{"compound": "Ca2MnAs2", "space_group": "#36", "method": "r²SCAN", "calculated VBM–CBM gap [eV]": 1.32}